{"compound": "diamond cubic Si", "space_group": "Fd-3m", "system": "Au on Si's site next to interstitial C, charge 0, spin 3/2, about Cs symmetry, nucleus: Au with 5 Si at 2.48 to 2.64 Å, part of the defect, 3.57 Å from the atom with the most spin", "method": "DD-PBE0 on HSE06 geometries", "remark": "a state with opposed spins is lower; the ground state is unsure", "atomic spin population (Voronoi partitioning) [electrons]": 0.280}